Calculated properties

Crystal  Symmetry  Theory  Remark  Result
monoclinic TlAuI4O12  C2  r²SCAN  -  electrons per atom (filled shells, Tl 6s) 2.0; band centre from the valence band top (filled shells, Tl 6s) -1.96 eV; electrons per atom (filled shells, Tl 6p) 0.5; band centre from the valence band top (filled shells, Tl 6p) -2.96 eV; electrons per atom (filled shells, Au 5d) 8.8; band centre from the valence band top (filled shells, Au 5d) -3.76 eV
orthorhombic ZnMg14CaO16  Pmmm  r²SCAN  -  quadrupole coupling size (Zn) 17.0 MHz; highest NQR line (Zn) 4.98 MHz
orthorhombic VNbTa14  Cmmm  r²SCAN  -  volume 18 Å³/atom
hexagonal Cs3TeSe  P-6  r2SCAN+rVV10  -  elastic constant (C11) 20.7 GPa; elastic constant (C12) 11.4 GPa; elastic constant (C13) 10.9 GPa; elastic constant (C33) 21.9 GPa; elastic constant (C44) 8.7 GPa
Sc3Bi2Sb  Immm  r2SCAN+rVV10  metallic, and in good metals electrons carry most of the heat  bulk over shear modulus 1.76; longitudinal sound speed 4.10 km/s; transverse sound speed 2.33 km/s; mean sound speed 2.59 km/s; Debye temperature 260 K; minimum lattice thermal conductivity 0.55 W/(m K)
Y5Ir2Pb  I4/mcm  r²SCAN  -  nearest neighbours (Y–Ir) 2.86 Å; nearest neighbours (Y–Pb) 3.34 Å
monoclinic PbMgRbCs  P2_1/m  r²SCAN  -  mean Bader charge (Cs) 0.64 e; mean Bader charge (Rb) 0.70 e; mean Bader charge (Mg) 0.99 e; mean Bader charge (Pb) -2.32 e
K2YInCl6  R3  r2SCAN+rVV10  -  electron mass (in the ab plane) 2.1 m_e; electron mass (along c) 2.0 m_e
monoclinic Pd2OF3  Pm  r²SCAN  -  electrons per atom (filled shells, Pd 4d) 8.2; band centre from the Fermi level (filled shells, Pd 4d) -3.06 eV; electrons per atom (filled shells, O 2p) 4.7; band centre from the Fermi level (filled shells, O 2p) -4.26 eV; electrons per atom (filled shells, F 2p) 5.6; band centre from the Fermi level (filled shells, F 2p) -5.31 eV
triclinic Zr2AgNaF11  P-1  r²SCAN  -  magnetisation 0.052 T
tetragonal IrRuYSi2  I-4m2  r²SCAN  -  colour CIELAB (L*) 73; colour CIELAB (a*) -2; colour CIELAB (b*) 6; colour CIELAB (C*) 6
rhombohedral La7PBr12  R-3  r2SCAN+rVV10  -  bulk modulus 21 GPa